Computed values

[GGA-PBE] KBiO2 (space group R-3m, #166), under an applied pressure of 15 GPa: lattice constant a = 3.471 Å, lattice constant c = 17.73 Å, density = 7.539 g/cm³, mean distance to the nearest neighbour = 2.439 Å, shortest distance from O to its first shell of neighbours = 2.384 Å, longest distance from O to its first shell of neighbours = 2.384 Å